DFT results

WMoSe2S2 [P3m1], neutral Se vacancy (site 3 of 4), 36-atom cell, from the pure elements by optB88-vdW (remark: doubtful: it includes the strain energy of another functional's geometry) → energy of formation 2.5 eV
Sb4SeTe5, neutral antisite Se on the Sb sublattice (Se_Sb) (next to 1 Se and 5 Te) in a sheet, 20-atom cell, from the pure elements by MACE-MPA-0+D3(BJ) (machine-learned potential) → energy of formation 0.9 eV
CdHgSSe [R3m], neutral Cd interstitial, 28-atom cell, from the pure elements by PET-MAD-S 1.6 (machine-learned potential) → energy of formation 1.2 eV
CdZnSeTe [R3m], neutral antisite Te on the Se sublattice (Te_Se), 28-atom cell, from the pure elements by DFT-PBEsol (remark: doubtful: it includes the strain energy of another functional's geometry) → energy of formation 0.3 eV
Ni [R-3m], neutral N interstitial, under +1.6% of biaxial strain in the (111) plane, 27-atom cell, from the pure elements by PET-OMat-S (machine-learned potential) → energy of formation 0.4 eV
NaBiSSe [R3m], neutral antisite Bi on the Se sublattice (Bi_Se), 28-atom cell, from the pure elements by DFT-PBEsol → energy of formation 2.4 eV
Nb5Te4 [I4/m], neutral interstitial Te (Te_i), 27-atom cell, Nb-rich by DFT-PBEsol → energy of formation 6.1 eV
InGa3Te2S2 [P3m1], neutral Te vacancy (site 2 of 2), 32-atom cell, from the pure elements by PBE+D3(BJ) (remark: doubtful) → energy of formation 2.2 eV
MoSeTe [P-6m2], neutral H at an interstitial site (H_i), 24-atom cell, from the pure elements by r2SCAN+rVV10 (remark: doubtful: it includes the strain energy of another functional's geometry) → energy of formation 1.1 eV
magnesium metasilicate [C2/m], neutral O monovacancy (V_O) (next to 1 Si), 30-atom cell, from the pure elements by DFT-PBE (remark: doubtful: it includes the strain energy of another functional's geometry) → energy of formation 5.4 eV
MgInAlO4 [R3m], neutral Al monovacancy (V_Al), 28-atom cell, from the pure elements by DFT-PBE → energy of formation 11.2 eV
zinc telluride [Imm2], neutral Te monovacancy (V_Te), under -3% of biaxial strain in the (110) plane, 32-atom cell, Te-rich by PET-MAD-S 1.6+D3(BJ) (machine-learned potential) → energy of formation 3.6 eV
AlGa2As3 [I-4m2], neutral Ga vacancy, 54-atom cell, from the pure elements by SevenNet-l3i5 (machine-learned potential) → energy of formation 2.0 eV
GaAl3N4 [C222], neutral Ga vacancy, under -2.4% of biaxial strain in the (110) plane ({100} on the underlying cubic axes), 32-atom cell, from the pure elements by DFT (LDA) (remark: doubtful: it includes the strain energy of another functional's geometry) → energy of formation 8.1 eV
Hf4Ti3IrSi8 [Pm], neutral Si monovacancy (V_Si) (site 6 of 8), 32-atom cell, from the pure elements by DFT-r2SCAN → energy of formation 1.4 eV
TaNbP4 [Cm], neutral antisite Ta on the Nb sublattice (Ta_Nb), 36-atom cell, from the pure elements by DFT-PBEsol → energy of formation 0.1 eV
HfZrGeSnO8 [I-4], neutral Li at an interstitial site (Li_i), 24-atom cell, from the pure elements by DFT-r2SCAN (remark: doubtful: it includes the strain energy of another functional's geometry) → energy of formation 1.1 eV
TiVSi4 [P2/c], neutral Si monovacancy (v_Si) (next to 5 Si, 2 Ti and 3 V), 24-atom cell, from the pure elements by PET-OMat-S (machine-learned potential) → energy of formation 2.0 eV
Zn3SSeTe [P3m1], neutral Zn vacancy (next to 3 S and 1 Se), 36-atom cell, from the pure elements by PET-OMat-S (machine-learned potential) → energy of formation 2.9 eV
calcium sulfate [Pmn2_1], neutral Ca monovacancy (V_Ca), 24-atom cell, from the pure elements by MACE-MPA-0 (machine-learned potential) → energy of formation 10.2 eV
molybdenum disulfide, neutral Mo monovacancy (V_Mo) in a sheet, 36-atom cell, Mo-rich by AM05 (remark: doubtful: it includes the strain energy of another functional's geometry) → energy of formation 7.6 eV
delta′-dititanium nitride [I4_1/amd], neutral N monovacancy (V_N), 30-atom cell, Ti-rich by DFT-PBE (remark: doubtful: it includes the strain energy of another functional's geometry) → energy of formation 0.4 eV
rhombohedral silver antimony telluride, neutral antisite Ag on the Sb sublattice (Ag_Sb), 28-atom cell, from the pure elements by PET-OMat-S (machine-learned potential) → energy of formation 0.2 eV
InGa3Al2N6 [P3m1], neutral Ga vacancy (site 3 of 3), 36-atom cell, from the pure elements by DFT (LDA) (remark: doubtful: it includes the strain energy of another functional's geometry) → energy of formation 7.9 eV
PbSbO2Br [I4mm], neutral Sb monovacancy (V_Sb), 25-atom cell, from the pure elements by SevenNet-l3i5 (machine-learned potential) → energy of formation 3.6 eV
WMoAl10 [P312], neutral Al monovacancy (V_Al) (site 3 of 5), 48-atom cell, from the pure elements by SevenNet-0 (machine-learned potential) → energy of formation 0.9 eV
WGeSi [P4/nmm], neutral Ge vacancy, 24-atom cell, from the pure elements by DFT-PBEsol → energy of formation 1.7 eV
HfSSe [P3m1], neutral S monovacancy (V_S), under +1.5% of biaxial strain in the (0001) plane, 27-atom cell, from the pure elements by SevenNet-0+D3(BJ) (machine-learned potential) → energy of formation 3.3 eV
Nb [Im-3m], neutral H interstitial, 32-atom cell, from the pure elements by rSCAN (remark: doubtful: it includes the strain energy of another functional's geometry) → energy of formation -0.6 eV
alpha-TeO2 [P41212], neutral O vacancy, 24-atom cell, O-rich by DFT-PBEsol → energy of formation 2.7 eV
GaAlSb2 [C2/m], neutral antisite Ga on the Sb sublattice (Ga_Sb), 32-atom cell, from the pure elements by DFT-PBE (remark: doubtful) → energy of formation 0.3 eV
B4NP3 [Pmm2], neutral B interstitial, 32-atom cell, from the pure elements by PBE+D3 (remark: doubtful: it includes the strain energy of another functional's geometry) → energy of formation 1.1 eV